Crystal	Space group	Method	Result	expt.
LiRbO	Cmce	r²SCAN+rVV10	density 3.77 g/cm³; energy above competing phases -5 meV/atom; cohesive energy 3.34 eV/atom	-
HfCaN2	I4_1/amd	r2SCAN	density 7.95 g/cm³; cohesive energy 6.21 eV/atom	-
HfTiO4	C2/m	r2SCAN	density 6.29 g/cm³; energy above competing phases 51 meV/atom; cohesive energy 7.25 eV/atom	HfTiO4 (Pbcn): density = 7.21 g/cm³
Fe4ZrSi2	Pnnm	r2SCAN	density 6.55 g/cm³; energy above competing phases 17 meV/atom; cohesive energy 5.22 eV/atom; states at Fermi level 0.53 per eV per atom	Fe4ZrSi2 (P42/mnm): density = 6.63 g/cm³